DFT results

[r2SCAN+D4] AlGa3N2P2 (P3m1), neutral vacancy on the phosphorus sublattice (next to 3 Al and 1 Ga), +2.4% biaxial strain in the (0001) plane, 32-atom supercell: density of electronic states g(E) within roughly 0.4 eV on either side of the Fermi level = 0.086 states/eV per atom
[DFT-PBE] TaNbCS (Imm2), (010) surface, 9.5 Å film: density of electronic states g(E) within roughly 0.2 eV on either side of the Fermi level = 0.521 states/eV per atom